Formula  Symmetry  Functional  Remark  Result
CoSi (100) deposited on MnO (100)  -  r2SCAN+rVV10  -  shortest film–substrate distance 1.89 Å; interface dipole potential step ΔV 1.68 eV
Ti3AlN (100) deposited on Mo2N (001)  -  r2SCAN+rVV10  -  W_sep 4.83 J/m2; shortest film–substrate distance 2.01 Å; contact potential difference 0.128 eV
AlSb (100) contacted by Ti3AlN (100)  -  r2SCAN+rVV10 with HSE06 band edges  this method failed a lab check: a barrier's change between two metals on one substrate  n-type Schottky barrier 0.970 eV; p-type Schottky barrier 0.584 eV
Zr (0001) deposited on Lu2Si2O7 (110)  -  r2SCAN+rVV10  this method failed a lab check: work of separation  W_sep 1.64 J/m2
Sr2NI (10-14)/ZnTe (110) heterojunction  -  r2SCAN+rVV10 with HSE06 band edges  -  valence band offset ΔEv (positive if lower in ZnTe) -0.136 eV; conduction band offset ΔEc (positive if lower in ZnTe) 0.630 eV
Ta3Nb–a-HfO2 interface  -  DFT (r2SCAN)  a learned potential made the glass  work function of the separated electrode 3.85 eV; work of separation with slabs frozen at the interface geometry 3.42 J/m2
MnSc3C3  Cmcm  DFT (r2SCAN)  -  crystal density 4.07 g cm⁻³; formation energy ΔEcp relative to the most competing phases 25 meV per atom; cohesive energy per atom 5.97 eV atom⁻¹; total density of states (TDOS) at EF 0.56 per eV per atom
interface of Ge with Si1−xGex (x = 0.96875) on a (110) Ge substrate  -  HSE06+SOC  -  conduction band offset ΔEc (positive if lower in Ge) -0.0139 eV; valence band offset ΔEv (positive if lower in Si0.03125Ge0.96875) 0.0214 eV; calculated band gap of Ge 0.716 eV; calculated band gap of Si0.03125Ge0.96875 0.724 eV